Calculations on EuCO₃ [R3m] (under 12 GPa) with LAK yield a magnetic moment of 1.40 μB/atom.